Formula; Symmetry; Method; Result
CdBaO2; No. 152; r²SCAN+rVV10; theoretical electronic band gap 2.07 eV
Eu2AlS3Br; P21; r²SCAN+rVV10; volume 25.1 Å³/atom